r2SCAN+D4 run on InGa6As7 (Cm), neutral V_Ga (site 5 of 6), 42-atom host supercell (remark: doubtful: the moment doesn't fit the electron count, so bands are partly filled on this k-mesh) finished: total spin moment m_s of the cell = 1.667 Bohr magnetons, maximum local spin moment = 0.229 Bohr magnetons
r2SCAN run on CuBiHfS4 (Imma), Ti_Hf, substitution level 1/4 finished: a-axis lattice constant = 7.449 Å, unit cell dimension b = 7.568 Å, lattice parameter c = 10.85 Å, average nearest-neighbor distance at the 6-coordinate dopant site = 2.498 Å, per-atom volume change ΔV/V_0 = -1.419 %
PBEsol run on Ta5Nb3C8 (R-3m) finished: ΔE_f = -0.67 eV/atom
r2SCAN+rVV10 run on TlGeF2Br (P-1), neutral V_Tl, 30-atom host supercell finished: mean outward relaxation of the nearest neighbours around the defect = -0.054 Å, largest displacement of a host atom = 0.592 Å
r2SCAN+SOC run on Hf3Rh2PdAl3(10-10) (P-62m), 18.5 Å slab (remark: doubtful: it includes the strain energy of another functional's geometry) finished: surface energy = 2.26 J m⁻²
vdW-DF2 run on Ba2Zr6O13 (C2/m), neutral V_O (site 1 of 7), 42-atom supercell, referenced to the pure elements (remark: doubtful: it includes the strain energy of another functional's geometry) finished: defect formation enthalpy ΔH_f = 6.49 eV
HSE06 run on ZnInPS(11-20) (R3m), 8.0 Å slab finished: electron affinity = 3.57 eV
r2SCAN run on Zr2Pd9Al (P4/mmm), Ta_Zr, substitution level 1/4 finished: substitution energy E_sub = 1.38 eV
AM05 run on MgZn2S3(100) (I-4m2), 5.8 Å slab finished: ionization energy = 5.92 eV
r2SCAN run on InAlPAs (I212121), Cd substituting for Al, 1 in 8 finished: a-axis lattice constant = 5.783 Å, unit cell dimension b = 5.782 Å, lattice parameter c = 11.71 Å, average nearest-neighbor distance at the 4-coordinate dopant site = 2.580 Å, per-atom volume change ΔV/V_0 = 1.305 %
PBEsol+DMFT run on Ni4Fe4CoPd5 (Pm) finished: largest screened d-shell local moment in the paramagnetic phase = 2.524 Bohr magnetons, highest instantaneous on-site magnetic moment of the d electrons = 2.767 Bohr magnetons
BEEF-vdW run on ZrPd2Zn2(101) (P4/mbm), 10.6 Å slab (remark: doubtful: it includes the strain energy of another functional's geometry) finished: surface energy = 1.39 J m⁻²
r2SCAN+D3(BJ)-ATM run on Pt2CuAl (P4/mmm), Ta_Al, substitution level 1/8 finished: substitution energy E_sub = 0.94 eV
LDA run on Ti4Cu3Ag3 (Amm2) (remark: not the ground state; doubtful: it includes the strain energy of another functional's geometry) finished: ΔE_f = 0.06 eV/atom
PBEsol+D3(BJ) run on CaSnSeS (I-4m2) finished: average volume per atom = 24.0 Å3/atom
r2SCAN run on Hf2MoRu (P4/mmm), (110) surface, 9.1 Å film finished: workfunction = 4.30 eV
HSE06 run on ordered GeSe0.75Te0.25 (Pm), neutral V_Se (site 1 of 3), 32-atom supercell, referenced to the pure elements (remark: doubtful: it includes the strain energy of another functional's geometry) finished: defect formation enthalpy ΔH_f = 2.43 eV
r2SCAN run on VCu3Ru5 (Imm2) finished: theoretical density = 10.70 g/cm^3, average nearest-neighbor distance = 2.591 Å, a-axis lattice constant = 3.623 Å, unit cell dimension b = 8.134 Å, lattice parameter c = 7.864 Å, average distance between Ru and its 12 nearest neighbours = 2.631 Å
HSE06 run on KLiZnO2 (C2/m) finished: ΔE_f = -1.58 eV/atom
LDA run on Pd3Te2 (Cmcm) (remark: doubtful: it includes the strain energy of another functional's geometry) finished: ΔE_f = -0.26 eV/atom
r2SCAN run on B20 nickel monosilicide (P2_13), Hf_Ni, substitution level 1/16 finished: substitution energy E_sub = 0.86 eV
optB88-vdW run on Pb4SnSe2Te3(010) (Imm2), 12.6 Å slab (remark: doubtful: it includes the strain energy of another functional's geometry) finished: surface energy = 0.28 J m⁻²
r2SCAN run on TiRh8 (I4/mmm) finished: ΔE_f = -0.28 eV/atom
HSE06 run on Ti3Pt (Pm-3n) finished: density of states within about 0.4 eV of the Fermi energy = 0.860 states/eV per atom
r2SCAN run on KSrCaBiO5 (Imm2) (remark: doubtful: the cell and its end members may not have kept one structure) finished: alloy formation enthalpy from the Immm parent compounds KSr2BiO5 and KCa2BiO5 = 8.924 meV/atom
BEEF-vdW run on Au8Cu(001) (I4/mmm), 7.9 Å slab finished: theoretical E_gap = 0.00 eV
PBEsol run on NiB (Cmcm), Al substituting for Ni, 1 in 12 finished: substitution energy E_sub = 1.47 eV
r2SCAN run on V4Au2CN(10-10) (P-3m1), 12.6 Å slab finished: density of states within about 0.2 eV of the Fermi energy = 0.780 states/eV per atom
LDA run on Pd3NiSe8 (C2/m), ultrathin sheet, 1 layer thick finished: electron affinity = 5.10 eV
HSE06 run on Na3Ag2AuC6 (C2/m) finished: theoretical density = 4.049 g/cm^3, average nearest-neighbor distance = 1.808 Å, a-axis lattice constant = 11.85 Å, unit cell dimension b = 5.349 Å, lattice parameter c = 7.526 Å, lattice parameter β (conventional cell) = 107.9 degrees
HSE06 run on ordered In0.75Al0.25Sb0.625P0.125As0.25 (Imm2) (remark: doubtful: it includes the strain energy of another functional's geometry) finished: alloy formation enthalpy from the Amm2 parent compounds In3AlP3As and In3AlSb3As = 21.53 meV/atom
PBEsol run on Fe4NiAl5 (P4/mmm), Au_Ni, substitution level 1/4 finished: substitution energy E_sub = 0.78 eV